According to optB88-vdW, Bi2Y6SbO6 (Fmmm, #69) (remark: doubtful: it includes the strain energy of another functional's geometry) has an energy of mixing from Y2BiO2 and Y2SbO2 in the I4/mmm structure of 0.463 meV/atom.

According to DFT (PBEsol), a neutral La vacancy in LaInO3 (P21/m) (30-atom cell) has a net spin moment of the cell of 3 μB and a largest spin moment on one atom of 0.480 μB.

According to DD-RSH-CAM, As_Sb in AlGa2PSb2 (Cm, #8) (1/10 substitution) has a calculated widest gap near the Fermi level of 1.286 eV and a calculated gap between filled and empty levels of 1.286 eV.

According to DFT (PBEsol), N_O (next to 1 V) in V2CaO5 (Pmmn, #59) (1/20 substitution) (remark: not the ground state) has a net spin moment of the cell of 7 μB and a largest spin moment on one atom of 0.733 μB.

According to hybrid DFT (HSE06), the (100) surface of KLiZnTe2 (C2/m) (6.0 Å film) has an electron affinity of 1.96 eV.

At the PET-OMat-S (machine-learned potential) level, a neutral N vacancy (next to 4 Hf and 2 Ta) in Hf4TaC3N2 (Cm) (30-atom cell, from the pure elements) shows a defect formation energy of 2.76 eV.

At the DFT (PBEsol) level, ZnAg3Sc2Mg2 (P-4m2, #115) shows a bulk modulus of 81 GPa.

According to vdW-DF-cx, InTi2Hf (P4/mmm, #123) has a density of states within about 0.4 eV of the Fermi level of 1.196 states/eV per atom.